formula & case & functional & remark & Ge–S distance for the scissile bond (attacked to departing atom) [Å] & interatomic distance from the attacked Ge center to the Cl of the reacting molecule [Å] & separation between the incoming molecule's Cl and the transferred H [Å] & distance d(S–H) between the leaving and transferred atoms [Å] \\
\hline
amorphous-phase GeS$_2$ & reaction Ge-S + HCl → Ge-Cl + H-S of one molecule with one Ge-S bond, post-reaction structure for one scissile bond (2.15 Å, chosen for a low TS), attacked Ge center bound to 3 S, leaving-group S to 2 Ge at 105° to the scissile bond & r²SCAN+rVV10 & a learned potential made the glass; other bonds change too; the molecule splits at another bond first & 3.81 & 2.13 & 2.94 & 1.35 \\